Calculated properties

- HfMoC in P3m1: DFT (PBE) elastic constant C13 121.9 GPa, elastic constant C33 383.7 GPa, elastic constant C44 41.03 GPa, Poisson's ratio (Voigt–Reuss–Hill average) 0.371, longitudinal wave velocity of the polycrystalline aggregate 5.093 km s⁻¹, v_t (polycrystal) 2.308 km s⁻¹
- HfTiN2 in P-6m2: DFT (PBEsol) elastic constant C13 131.7 GPa, elastic constant C33 610.4 GPa, elastic constant C44 110.3 GPa, Poisson's ratio (Voigt–Reuss–Hill average) 0.261, longitudinal wave velocity of the polycrystalline aggregate 6.982 km s⁻¹, v_t (polycrystal) 3.971 km s⁻¹